Computed values

crystal	case	method	remark	result
pristine TiN(100)	C atom (in C4H10N; bonded to 3 H and C; one of 2 alike) of the adsorbed product of the step SiH2(NEt2)2 → SiH2(NEt2)* + NEt2*, θ = 0.86 nm⁻²	RPBE ΔSCF on r2SCAN+rVV10 geometries	not checked against measurements; the program warned about the relaxation's electronic state; the product may have lower forms; the hole is probably overscreened in this small cell	core-level C 1s binding-energy shift (relative to C bonded to 3 H and C in gaseous SiH2(NEt2)2, after adding the adsorbate-free surface's work function) -1.81 eV
reaction Ni(CH2CHCH2)(Cp)* → Ni(Cp)* + CH2CHCH2* on Ni/Si-terminated NiSi(111) precovered with 2.6 N(CH3)2 per nm²	surface cell area 1.16 nm²	r2SCAN+rVV10//rev-vdW-DF2	the same calculation in rev-vdW-DF2 missed its lab check on clean surfaces' barriers; the barrier may be too high, as the path starts above the reactants' lowest state; the layer rearranges into a higher form than its reference, and a lower one may exist; any barrier to entering the layer is left out	energy of the transition state relative to the gas-phase reactant -0.42 eV
gas-phase reaction Ru(C6H6) + Si(OH)(NH2)3 → RuH(OSi(NH2)3)(C6H6)	second reactant: a molecular model of a silanol on nitride; surface modeled: silicon nitride	PW6B95-D3(BJ)//ωB97X-D3(BJ) (ωB97X-V for some structures)	not checked against measurements; the new group bends back onto the metal, which a surface may not allow	reaction enthalpy at 298 K -217.7 kJ/mol
theta-alumina	diffusion of interstitial Au, path: the lowest for long-range travel along one line, charge +1	HSE	a rival form or path lies close; not checked against measurements	lowest principal value of the saddle's elastic dipole less the ground state's orientation average (positive if it expands the crystal) -4.4 eV; middle principal value of the saddle's elastic dipole less the ground state's orientation average (positive if it expands the crystal) 1.6 eV; highest principal value of the saddle's elastic dipole less the ground state's orientation average (positive if it expands the crystal) 7.7 eV
initially unpassivated palladium (111) surface with fluorine adsorbed to an areal density of 11.4 atoms/nm²	reaction 1/2 F2(g) → F(surface), 0.79 nm² surface cell	rev-vdW-DF2//r2SCAN+rVV10	r2SCAN+rVV10 missed its lab check; a rebuilt layer, which a real surface needn't reach; its electronic state is in doubt; r2SCAN+rVV10's magnetism here may be an artefact	mean reaction energy (from zero up to this coverage) -1.97 eV; mean reaction energy (from 7.6 per nm² up to this coverage) -1.79 eV
clean Ru(0001)	N atom (bonded to C and Mo, and to 2 Ru of the surface) of intact adsorbed Mo(NtBu)2(NMe2)2, θ = 0.63 nm⁻²	PBEsol ΔSCF on r2SCAN+rVV10 geometries	not checked against measurements; partly dissociated, with a bond stretched by over 18%	core-level N 1s binding-energy shift (relative to N bonded to C and Mo in gaseous Mo(NtBu)2(NMe2)2, after adding the adsorbate-free surface's work function) 0.28 eV
an N dangling bond (backed by three Ga) with Se in place of the N near the interface of SiO2 on the polar faces of GaN	1.0 Å into the GaN from interface 2, the N face, (000-1), of GaN against SiO2	HISS	one site in one model; a metastable level in HSE06; includes a wider rearrangement of the stack; its depth differs with its charge; the same calculation in HSE06 missed its lab check	transition level above valence band of GaN (+2/+1) 0.82 eV
AlN (aluminum nitride)	point defect Sb_{N}, charge +2, spin 1, about Cs symmetry, nucleus: N with 4 Al at 1.87 to 1.91 Å, 2.99 Å from the atom with the most spin, mean of 2 alike	r2SCAN on HSE06 geometries	-	quadrupole coupling eQVzz/h of ¹⁴N -0.41 MHz; net spin on the atom (in its Voronoi cell) 0.123 electrons